perovskite GdScO3(001)/tetragonal InGaP2(100) [zincblende (110)] | r2SCAN+rVV10 with HSE06 band edges (remark: 4f levels left out) | valence band offset of GdScO3 with respect to InGaP2: -2.39 eV | conduction band offset of GdScO3 with respect to InGaP2: 2.12 eV
I41/amd Sn(100) on Pmn21 WTe2(001) | r2SCAN+rVV10 | work of separation: 0.431 J m⁻² | shortest interfacial contact distance: 3.47 Å | work function of Sn minus that of WTe2: -0.590 eV
cubic BP(110)/orthorhombic Zn2SnO4(100) [spinel (110)] | r2SCAN+rVV10 with HSE06 band edges | valence band offset of BP with respect to Zn2SnO4: 1.86 eV | conduction band offset of BP with respect to Zn2SnO4: 0.997 eV
Pnma MgB4(001) on P42/mnm TiO2(101), fit 3 | r2SCAN+rVV10 with HSE06 band edges | valence band offset of MgB4 with respect to TiO2: 2.70 eV | conduction band offset of MgB4 with respect to TiO2: -0.00308 eV